| compound | space group | system | theory | remark | result |
|---|---|---|---|---|---|
| CoFe$_{2}$Mn | Pmmm | - | LDA | - | volume 10.6 Å³ per atom |
| Si2N2O | Cmc21 | - | LDA | - | direction-averaged hole mass m$_{h}$ (harmonic mean) 2.459 m_e |
| Ta2CN | P-62m | 2 + 2 superlattice | PBE | - | D(E) averaged from about 0.4 eV below to about 0.4 eV above E$_{F}$ 0.311 states/eV per atom |
| SnZrS$_{3}$Te | P1 | 1:1 superlattice | r2SCAN | - | volume 33.0 Å³ per atom |
| ordered Cd$_{0.25}$Mg$_{0.75}$S | Cm | - | PBEsol | - | volume 23.1 Å³ per atom |
| PdBrCl | Cc | 1:1 superlattice | PBE+rVV10L | - | calculated E$_{g}$ 0.59 eV |
| Pd$_{2}$AsPBr$_{2}$ | P2$_{1}$ | - | r2SCAN | doubtful: it includes the strain energy of another functional's geometry | heat of formation -0.25 eV atom⁻¹ |
| AgAu | P3m1 | 2 + 2 superlattice | PBEsol | - | volume 16.8 Å³ per atom |